[r2SCAN+rVV10 on r2SCAN geometries] Si0.5Ge0.5(100)-(2×1), with one Cl on each dimer atom, recoil ejection of GeCl from the surface, kick 25° from the outward normal at a random open azimuth to the group GeCl as a whole, which has 2 Ge-Ge and 1 Ge-Si bonds to the surface and whose Ge lies 2.05 Å below the highest atom, 1.22 nm² cell at 0 K (remark: not checked against measurements): unrelaxed binding energy of GeCl (cost of removal as a neutral unit, all atoms fixed) = 5.34 eV